compound; system; functional; remark; charge-state transition level (0/1−) under the CBM [eV]
interstitial O2 in low-density a-InGaZnO4 (5.53 g/cm³); void-adjacent site where it sits as triplet O2 in charge state 0, neither O bonded to a metal; DD-PBE0; "a learned potential made the glass; not checked against measurements, and a related check on crystals missed; one site in one model"; 1.00